Within DFT (LDA), the (11$\bar{2}$0) facet of PtNiAl$_3$ (P3m1, #156) (8.2 Å thick) is found to have a density of states within about 0.2 eV of the Fermi level of 0.339 states/eV per atom.
A film, in (11$\bar{2}$0) orientation, of niobium mononitride (NbN) (around 8 angstroms thick, outermost niobium swapped out for hafnium) was studied in r2SCAN+SOC, where its density of states within about 0.2 eV of the Fermi level equals 0.567 states/eV per atom.
A film, in (001) orientation, of Li$_2$AgSn$_2$ (thickness ≈ 10 Å, indices referred to the ordered cell, Na substituted for the outermost Li) was studied in DFT-PBEsol (remark: doubtful), where its density of states within about 0.2 eV of the Fermi level equals 0.510 states/eV per atom.
Within rev-vdW-DF2, a film, in (100) orientation, of AgIn (thickness ≈ 7 Å, indices referred to the ordered cell, Bi substituted for the outermost In) (remark: doubtful: this method may have relaxed the cell to another structure than the given one) is found to have a density of states within about 0.2 eV of the Fermi level of 0.620 states/eV per atom.
Within DFT-PBEsol, the (010) facet of molybdenum diphosphide (MoP$_2$) (Cmc2$_1$, #36) (5.6 Å thick) is found to have a density of states within about 0.2 eV of the Fermi level of 0.609 states/eV per atom.
The (001) facet of palladium (Pd) (7.8 Å thick) was studied in DFT-PBEsol, where its density of states within about 0.2 eV of the Fermi level equals 2.099 states/eV per atom.
Within RPBE, the (100) facet of RuIrCo (Imm2, #44) (6.7 Å thick) is found to have a density of states within about 0.2 eV of the Fermi level of 1.403 states/eV per atom, a spin polarisation near the Fermi level of -2.52 % and a largest spin moment on one atom of 1.684 μB.
Within DFT (r2SCAN), the (11$\bar{2}$0) facet of CoNi (P$\bar{6}$m2, #187) (6.1 Å thick) is found to have a density of states within about 0.2 eV of the Fermi level of 0.976 states/eV per atom, a spin polarisation near the Fermi level of -73.41 % and a largest spin moment on one atom of 2.108 μB.
The (111) facet of TaAg$_3$ (Pm$\bar{3}$m, #221) (9.6 Å thick) was studied in DFT-PBEsol, where its density of states within about 0.2 eV of the Fermi level equals 1.588 states/eV per atom.
The (11$\bar{2}$0) facet of TaNbSi (P3m1, #156) (6.7 Å thick) was studied in DFT-PBE, where its density of states within about 0.2 eV of the Fermi level equals 0.694 states/eV per atom.
A film, in (001) orientation, of Ba$_2$IrO$_4$ (thickness ≈ 13 Å, indices referred to the ordered cell, Sr substituted for the outermost Ba) was studied in revPBE, where its density of states within about 0.2 eV of the Fermi level equals 0.554 states/eV per atom.
Mn$_3$Ge (P6$_3$/mmc, #194) was studied in DFT-PBE (remark: doubtful), where its density of states within about 0.2 eV of the Fermi level equals 0.907 states/eV per atom and its spin polarisation near the Fermi level equals 20.11 %.
The (11$\bar{2}$0) facet of CoAg (P$\bar{6}$m2, #187) (9.3 Å thick) was studied in DFT-PBEsol, where its density of states within about 0.2 eV of the Fermi level equals 1.176 states/eV per atom, its spin polarisation near the Fermi level equals -73.56 % and its largest spin moment on one atom equals 1.848 μB.
The (001) surface of PdAu2 (I4/mmm) (18.1 Å film) was studied in DFT-PBE (remark: doubtful: the k-mesh, or the interpolation on it, may be too coarse), where its density of states within about 0.2 eV of the Fermi level equals 0.417 states/eV per atom.
Ti$_4$SiPd (P$\bar{6}$m2, #187) was studied in DFT-PBE, where its density of states within about 0.2 eV of the Fermi level equals 0.932 states/eV per atom.
A sheet of NbWS4 (Pm) (4 layers) was studied in optB88-vdW, where its density of states within about 0.2 eV of the Fermi level equals 0.488 states/eV per atom.
Within DFT (r2SCAN), the (110) surface of Hf2Pd (I4/mmm) (11.5 Å film) is found to have a density of states within about 0.2 eV of the Fermi level of 0.693 states/eV per atom.
Within r2SCAN+D3(BJ), an isolated sheet of HfZrSe$_2$Te$_2$ (P2/m, #10) (1 layer thick) is found to have a density of states within about 0.2 eV of the Fermi level of 0.108 states/eV per atom.
Within LDA+U, SnCuO2 (P4mm) is found to have a density of states within about 0.2 eV of the Fermi level of 0.501 states/eV per atom and a mean Fermi velocity of 2.964 10⁵ m/s.
LaMnRuSi$_2$ (I$\bar{4}$m2, #119) was studied in WC, where its density of states within about 0.2 eV of the Fermi level equals 0.421 states/eV per atom, its spin polarisation near the Fermi level equals 11.09 % and its largest spin moment on one atom equals 2.532 μB.
The (001) facet of B27 titanium monosilicide (9.9 Å thick) was studied in DFT-PBE, where its density of states within about 0.2 eV of the Fermi level equals 0.843 states/eV per atom.
ordered NbAs$_{0.5}$P$_{0.5}$ (Imm2, #44) was studied in WC (remark: doubtful), where its density of states within about 0.2 eV of the Fermi level equals 0.177 states/eV per atom and its mean Fermi velocity equals 3.105 10⁵ m/s.
A film, in (001) orientation, of MgHg$_2$ (thickness ≈ 14 Å, indices referred to the ordered cell, Cd substituted for the outermost Hg) was studied in vdW-DF-C09, where its density of states within about 0.2 eV of the Fermi level equals 0.364 states/eV per atom.
Within PBE+D3(BJ), FeB-type lanthanum monosilicide (Pnma, #62) is found to have a density of states within about 0.2 eV of the Fermi level of 0.876 states/eV per atom.
The (100) facet of ordered ZrSi$_{0.5}$Ge$_{0.5}$ (Pmn2$_1$, #31) (7.6 Å thick) was studied in DFT-PBE, where its density of states within about 0.2 eV of the Fermi level equals 0.495 states/eV per atom.
The (110) facet of Li$_3$In (Fm$\bar{3}$m, #225) (7.0 Å thick) was studied in DFT-PBE (remark: doubtful), where its density of states within about 0.2 eV of the Fermi level equals 0.435 states/eV per atom.
SnSi$_4$C$_3$Ge$_2$ (R3m, #160) was studied in DFT-PBE, where its density of states within about 0.2 eV of the Fermi level equals 0.127 states/eV per atom.
Within DFT-PBEsol, the (001) facet of B20 manganese monogermanide (4.8 Å thick) is found to have a density of states within about 0.2 eV of the Fermi level of 0.704 states/eV per atom, a spin polarisation near the Fermi level of -24.63 % and a largest spin moment on one atom of 2.894 μB.
Within DFT (LDA), the (11-20) surface of TaMoC2 (P-6m2) (7.3 Å film) is found to have a density of states within about 0.2 eV of the Fermi level of 0.610 states/eV per atom.
Within DFT-PBEsol, the (100) facet of Hf$_4$AuZn (C2/m, #12) (5.7 Å thick) is found to have a density of states within about 0.2 eV of the Fermi level of 2.097 states/eV per atom.
Within vdW-DF-C09, a film, in (100) orientation, of PdNi (approx. thickness: 13 Å, orientation: {111} (parent cubic basis), substitution: Au for outermost Pd) is found to have a density of states within about 0.2 eV of the Fermi level of 1.468 states/eV per atom, a spin polarisation near the Fermi level of -75.38 % and a largest spin moment on one atom of 0.793 μB.
The (0001) facet of LiFe$_6$Ge$_4$ (R$\bar{3}$m, #166) (6.4 Å thick) was studied in DFT-PBEsol, where its density of states within about 0.2 eV of the Fermi level equals 0.752 states/eV per atom and its largest spin moment on one atom equals 1.998 μB.